Simulation summary

formula  symmetry  system  method  remark  result
orthorhombic PtNiGd2Cd2Ge4  C222  -  r²SCAN  -  net magnetization 1.41 μB/atom
B7NSb6  R3  -  r²SCAN  without LO-TO splitting  highest Γ-point phonon frequency 743 cm^-1
trigonal BiTiLaO6  P312  -  OFR2  doubtful  hole effective mass (harmonic mean over directions) 3.595 m_e
MgIn2SnAs4  I-42m  +1.5% biaxial strain in the (001) plane  rMGGAC  doubtful: the run may have ended in a false, metastable or unconverged electronic or spin state  calculated direct band gap 1.323 eV